According to transition-state theory on r²SCAN+rVV10, bis(ethylcyclopentadienyl)ruthenium adsorbed on a full inhibitor layer of aniline (bound by aniline → C6H6N* + ½ H2; 3.5 per nm²) on O-precovered W(110) (θ = 0.5 ML, threefold hollows, 2×1 structure) (1.70 nm² cell, gas at 10 Pa) (remark: not checked against measurements; with estimated vibrations) has a log10(θ) at adsorption-desorption equilibrium for the intact molecule, 250 °C, reactions ignored of -9.7.